1. ordered In0.6Ga0.2Al0.2P (Cm, #8): vdW-DF3-opt2 (remark: doubtful: it includes the strain energy of another functional's geometry) E_f -0.31 eV per atom
2. ordered Mg0.2Hg0.8Se0.6Te0.4 (R3m, #160): DFT (r2SCAN) E_f -0.43 eV per atom
3. AgCuAl2O4 (P-6m2): r2SCAN+rVV10 E_f -2.28 eV per atom
4. ZrAuAg2 (I-4m2, #119): DFT (PBEsol) E_f -0.25 eV per atom
5. CaBeGe (F-43m, #216): DFT (PBEsol) E_f -0.09 eV per atom
6. Ga2AlAsSb2 (I-4m2): PET-OMat-S (machine-learned potential) E_f 0.05 eV per atom
7. YCd2SbO6 (R3, #146): AM05 (remark: doubtful: it includes the strain energy of another functional's geometry) E_f -1.81 eV per atom
8. In3Al4P4Bi3 (R3m, #160): r2SCAN+SOC (remark: doubtful: it includes the strain energy of another functional's geometry) E_f -0.23 eV per atom
9. Y3PdCd2 (P4/mmm): TPSS (remark: doubtful: it includes the strain energy of another functional's geometry) E_f -0.52 eV per atom
10. CaZn2Al2 (I4/mmm, #139): DFT-LDA (remark: doubtful: it includes the strain energy of another functional's geometry) E_f -0.32 eV per atom
11. H2As2ZrO6 (P-3m1, #164): DFT (r2SCAN) (remark: doubtful: it includes the strain energy of another functional's geometry) E_f -1.69 eV per atom
12. ordered Ba0.5Sr0.5Mg (P4/mmm, #123): MS0 E_f -0.04 eV per atom
13. ordered MgSi0.5Ge0.5O3 (C2/m, #12): SevenNet-l3i5 (machine-learned potential) E_f -2.26 eV per atom
14. LuCu4Au (F-43m, #216): vdW-DF (remark: doubtful: it includes the strain energy of another functional's geometry) E_f -0.31 eV per atom
15. Ca3YAl8 (P3m1): OFR2 (remark: doubtful: it includes the strain energy of another functional's geometry) E_f -0.38 eV per atom
16. Ir2NiAgAl4 (Cmmm): vdW-DF2 E_f -0.60 eV per atom
17. Rb3AgF4 (Immm, #71): DFT (PBEsol) E_f -2.19 eV per atom
18. SnTeHBr (R3m, #160): rVV10 E_f -0.07 eV per atom
19. TiNbIn (I4mm, #107): mBEEF E_f -0.09 eV per atom
20. Mg2Cd3HgTe6 (P3m1): mBEEF (remark: doubtful: it includes the strain energy of another functional's geometry) E_f -0.66 eV per atom
21. In2GaAl3N6 (P3m1, #156): DFT (PBEsol) E_f -0.74 eV per atom
22. AuBrCl (P21/m): r2SCAN+D3(BJ) E_f -0.31 eV per atom
23. LiCaBO3 (P-1): r2SCAN+D3(BJ)-ATM (remark: doubtful: it includes the strain energy of another functional's geometry) E_f -2.89 eV per atom
24. MgFeO2 (I41/amd, #141): DFT (r2SCAN) (remark: doubtful: the run may have ended in a false, metastable or unconverged electronic or spin state) E_f -2.07 eV per atom